[PET-MAD-S 1.6 (machine-learned potential)] InAlBSb₃ (Cm): formation energy from the elements = 0.07 eV/atom